crystal & symmetry & case & theory & remark & surface energy [J m-2] \\
\hline
(1 0 0)-oriented Rh4Cr3 surface & C2/m, no. 12 & 8.2 Å film & MACE-MPA-0 (machine-learned potential) & - & 2.43 \\
(1 0 0)-oriented ZnNi2SrF8 surface & Cmmm, no. 65 & 10.2 Å film & HSEsol & doubtful: it includes the strain energy of another functional's geometry & 0.62 \\
(1 1 0)-oriented InPd8 surface & I4/mmm, no. 139 & 11.8 Å film & PET-OMAD-S (machine-learned potential) & - & 1.76 \\
(1 1 0)-oriented IrW surface & P4/mmm, no. 123 & 9.7 Å film & GAM & - & 3.91 \\
Hf2PbC & P63/mmc & (11-20) surface, 6.7 Å film & rev-vdW-DF2 & doubtful: it includes the strain energy of another functional's geometry & 2.10 \\
In5P2AsSb2 & Imm2 & (100) surface, 4.4 Å film & HISS & doubtful: it includes the strain energy of another functional's geometry & 0.46 \\
(10-10)-oriented Zn2AgAu2Sr surface & P-3m1, no. 164 & 7.7 Å film & PET-MAD-S 1.6 (machine-learned potential) & - & 1.04 \\
YbVO3 & Pnma & (001) surface, 7.8 Å film & PBEsol & - & 1.34 \\
(0 1 0)-oriented NiCo4 surface & Immm, no. 71 & 3.5 Å film & PBEsol+SOC & - & 2.83 \\
ScAg8Zn2 & C2/m & (110) surface, 11.9 Å film & LDA & doubtful: it includes the strain energy of another functional's geometry & 1.72 \\
(1 1 0)-oriented magnesium metasilicate post-perovskite surface & Cmcm, no. 63 & 5.2 Å film & PBEsol+D3(BJ) & doubtful: it includes the strain energy of another functional's geometry & 1.92 \\
(1 0 0)-oriented α-vanadium pentoxide surface & Pmmn, no. 59 & 8.8 Å film & PET-OMat-S (machine-learned potential) & - & 0.59 \\
GaAl3P2Sb2 & Cm & (010) surface, 10.3 Å film & r2SCAN+D3(BJ) & doubtful: it includes the strain energy of another functional's geometry & 0.82 \\
(11-20)-oriented PtYP surface & P-6m2, no. 187 & 10.2 Å film & WC & doubtful: it includes the strain energy of another functional's geometry & 1.57 \\
PtNi2Ga & I-4m2 & (100) surface, 5.6 Å film & r2SCAN & - & 2.01 \\
(1 0 0)-oriented Al2Cu5Si surface & I4/mmm, no. 139 & 5.6 Å film & LDA & doubtful: it includes the strain energy of another functional's geometry & 1.52 \\
(1 0 0)-oriented Al2PdTi3 surface & Cmmm, no. 65 & 9.5 Å film & EAM (force field) & - & 1.24 \\
(0 1 0)-oriented Y5CaSe6 surface & C2/m, no. 12 & 6.0 Å film & BEEF-vdW & doubtful: it includes the strain energy of another functional's geometry & 0.94 \\
(0 1 0)-oriented CoRu2Sc3 surface & Cmmm, no. 65 & 6.6 Å film & BEEF-vdW & doubtful: it includes the strain energy of another functional's geometry & 2.02 \\
(1 1 0)-oriented W4Ta5 surface & I4/mmm, no. 139 & 20.5 Å film & EAM (force field) & - & 2.15 \\
SrB6 & Pm-3m & (110) surface, 14.8 Å film & PET-MAD-S 1.6+D3(BJ) (machine-learned potential) & - & 3.50 \\
(0 0 1)-oriented W2VSi6 surface & C222, no. 21 & 12.9 Å film & r2SCAN+SOC & doubtful: it includes the strain energy of another functional's geometry & 2.20 \\
Zn5S2SeTe2 & I-4m2 & (100) surface, 6.1 Å film & HSE06 & - & 0.35 \\
CuGe2P3 & Cc & (010) surface, 17.0 Å film & r2SCAN+D3(BJ)-ATM & - & 1.06 \\
GaAl4P2As3 & R3m & (11-20) surface, 4.0 Å film & LDA & doubtful: it includes the strain energy of another functional's geometry & 0.77 \\
(0001)-oriented Ag3AuPt2 surface & P-3m1, no. 164 & 7.1 Å film & PET-OMat-S (machine-learned potential) & - & 0.93 \\
YbNi2B2C (ytterbium nickel borocarbide) & I4/mmm, no. 139 & (1 0 0) face, 6.9 Å film & LDA & doubtful: it includes the strain energy of another functional's geometry & 2.29 \\
IrB2 & Pmmn & (001) surface, 8.0 Å film & MACE-MPA-0 (machine-learned potential) & - & 2.38 \\
(11-20)-oriented ZnVSrF6 surface & P312, no. 149 & 10.8 Å film & r2SCAN & - & 0.70 \\
(1 0 1)-oriented Mo4W5 surface & I4/mmm, no. 139 & 11.9 Å film & PBEsol & - & 3.85 \\
(10-11)-oriented Y4SeS2 surface & R-3m, no. 166 & 10.0 Å film & r2SCAN & - & 1.10 \\
(11-20)-oriented PdSrSb surface & P63/mmc, no. 194 & 4.5 Å film & BEEF-vdW & doubtful: it includes the strain energy of another functional's geometry & 0.74 \\